[r²SCAN+rVV10] MnCl3 (space group R-3m): volume = 28.3 A^3/atom
[DFT (r2SCAN)] CsCo5S4 (space group C2/m): ρ_calc = 5.31 g/cm^3, E_hull (compound itself excluded from the hull) = 117 meV per atom, atomization energy per atom = 4.08 eV/atom, DOS at EF = 0.38 per eV per atom
[DFT (PBE)] Sn2(BO3)Br (space group P321, No. 150): ρ_calc = 4.40 g/cm^3, E_hull (compound itself excluded from the hull) = -26 meV per atom, atomization energy per atom = 4.93 eV/atom
[hybrid DFT (HSE06)] LiSbS2 (space group C2/c, No. 15): calculated band gap = 0.63 eV
[DFT (r2SCAN)] Pr3Ru3I (space group R-3m): ΔHf = -0.50 eV/atom
[r²SCAN+rVV10] MgMnSe2 (space group Pna21): max. atomic moment = 4.26 Bohr magnetons, net magnetization = 0.00 T, magnetic energy difference ΔE = E_other − EFM (lowest-energy other order) = -71 meV per magnetic atom
[DFT (PBE)] Ti2InN (space group P63/mmc): net spin moment = 0.00 Bohr magnetons per atom
[DFT (r2SCAN)] LaCr2Si2C (space group P4/mmm): shear modulus = 102 GPa, Young's modulus E = 247 GPa
[G0W0 from r²SCAN] KNbF6 (potassium hexafluoroniobate) (space group Fm-3m, No. 225): minimum direct G0W0 band gap (r2SCAN starting point) = 10.76 eV, G₀W₀/r²SCAN gap difference Eg(direct) − Eg(fundamental) = 0.00 eV
[r²SCANh] gamma-potassium nitrate: calculated band gap = 4.73 eV
[r²SCAN+rVV10] LiSrVO4 (lithium strontium vanadate) (space group P6_3, No. 173): net spin moment = 0.00 Bohr magnetons per atom
[r²SCAN+U] MnNbO4 (space group C2/m): ρ_calc = 4.56 g/cm^3; vs experiment: MnNbO4 (rutile, P42/mnm): density = 5.02 g/cm³ (293 K, pycnometry)
[r²SCAN+U+rVV10] K2NiF4-type Sr2FeO4: ρ_calc = 5.36 g/cm^3, E_hull (compound itself excluded from the hull) = -20 meV per atom, DOS at EF = 0.09 per eV per atom
[r²SCAN+U] barium iron oxide (Ba4FeO5) (space group P1, No. 1): volume = 21.0 A^3/atom
[r²SCAN+U+V (U and V by linear response)] FeCO3 (space group C2/c): maximum atomic moment m_max within r²SCAN+U+V = 3.54 Bohr magnetons
[DFT (PBE)] SrMgSiSe4 (space group Ama2): ρ_calc = 3.90 g/cm^3, E_hull (compound itself excluded from the hull) = -12 meV per atom, atomization energy per atom = 3.76 eV/atom